DFT-r2SCAN gives indium impurity at the (11-21)[1-100] symmetric tilt boundary in hexagonal close-packed ruthenium (one solute atom per 0.84 nm²) (remark: not checked against measurements; the host has moments that may be an artifact) a surface binding energy of the solute relative to a substitutional site in bulk Ru, negative for binding, at the most stable site on either fracture surface of -2.99 eV.
DFT-r2SCAN gives Pt at the coincidence interface between Ru(0001) and β-Si3N4(0001) (one solute atom per 1.58 nm², matched at 25:3 surface cells, rotated by 30°, Si3N4 strained by 2.6% and 2.6%) (remark: not checked against measurements; an idealized interface, with no sites tried inside the Si3N4; the fracture surfaces are metastable; includes a transfer of charge that parted faces wouldn't have) a free-surface segregation energy of a substitutional solute in bulk ruthenium, segregated to the Si3N4 fracture surface (negative if bound) of 0.75 eV.